{"formula": "monoclinic HfO₂", "case": "Mn_Hf center, charge +2, spin 5/2, about C1 symmetry, nucleus: Mn with 6 O at 1.83 to 2.05 Å, part of the defect and with the most spin", "xc": "HSE06", "remark": "transition-metal guests' couplings missed their lab check; the orbital term is left out, and may be large", "⁵⁵Mn isotropic hyperfine coupling constant [MHz]": -80.0, "A_aniso(⁵⁵Mn) (A∥ = A_iso + 2A_aniso) [MHz]": 4.06}
{"formula": "wz-AlN:Be,Ti with 16.7% Be and 16.7% Ti as percentages of all cation sites", "case": "zero stress, one Al₃₂Be₈Ti₈N₄₈ special quasirandom structure (SQS), single-domain", "xc": "LDA", "remark": "the same calculation in r2SCAN+rVV10 missed its lab check", "piezoelectric charge coefficient (d33) [pm/V]": 17.2, "piezoelectric charge coefficient (d31) [pm/V]": -5.8, "piezoelectric charge coefficient (d15) [pm/V]": -1.6, "effective piezoelectric coefficient d33,f of a clamped film along c [pm/V]": 10.90}